Calculated properties

formula & system & theory & remark & Bader charge of the hydrogen atom [e] \\
\hline
O vacancy with one H inside, in amorphous GaZnO (cation ratio Ga:Zn = 1:2) & H bound to a pair of Zn atoms at distances of 1.64 and 1.82 Å, q = 0, no O closer to H than the one at 2.62 Å & DFT (r2SCAN) & a learned potential made the glass & -0.37 \\